With HSE06+D3(BJ), we obtain for Bi3SbTe4Br4 (Cm) a formation energy of -0.53 eV atom⁻¹.
With DFT (PBEsol), we obtain for Rb2Te5 (C2/m) a formation energy of -0.52 eV atom⁻¹.
With DFT (PBEsol), we obtain for AlLuSc$_2$O$_6$ (R$\bar{3}$) a formation energy of -3.37 eV atom⁻¹.
With DFT (PBEsol), we obtain for Bi2OTe2 (Cmc21) a formation energy of -0.46 eV atom⁻¹.
Calculations on HfZrTiN3 (P-3m1) with MS-PBEl yield a formation energy of -1.66 eV atom⁻¹.
With DFT-LDA, we obtain for delta-WN (P-6m2) a formation energy of -0.53 eV atom⁻¹. Experimentally, it has a formation enthalpy of -24.5 kJ/mol (δ, WC-type, 298 K).
With DFT (PBEsol), we obtain for GaB$_2$NSb$_2$ (P3m1) a formation energy of 0.17 eV atom⁻¹.
Calculations on Sc6ZnHg2Al3 (Cmmm) with PET-OMAD-S (machine-learned potential) yield a formation energy of -0.47 eV atom⁻¹.
With PET-MAD-S 1.6 (machine-learned potential), we obtain for SnLa$_2$CaN (P4/mmm) a formation energy of -1.15 eV atom⁻¹.
With DFT-LDA, we obtain for Rb2K3AuO2Te (Pmm2) (remark: doubtful: it includes the strain energy of another functional's geometry) a formation energy of -1.15 eV atom⁻¹.
With optB86b-vdW, we obtain for orthorhombic CsPbBr3 (Pnma) (remark: doubtful: it includes the strain energy of another functional's geometry) a formation energy of -1.59 eV atom⁻¹.
Calculations on MoZrHfN$_3$ (P$\bar{6}$m2) with r2SCAN meta-GGA yield a formation energy of -1.24 eV atom⁻¹.